Calculated properties

At the r2SCAN+rVV10 with HSE06 band edges level, Ia-3 Lu2O3(100) on Pnma SrGd2O4(001) (remark: 4f levels left out) shows a valence band offset of Lu2O3 with respect to SrGd2O4 of -0.04 eV and a conduction band offset of Lu2O3 with respect to SrGd2O4 of 0.59 eV.